Computed values

Calculations on GdCdAsO (space group P4/nmm) (-2.4% biaxial strain in the (001) plane) with PET-OMat-S (machine-learned potential) yield an energy relative to the unstrained cell of 10.77 meV/atom and a mean in-plane stress, positive in tension of -3.813 GPa.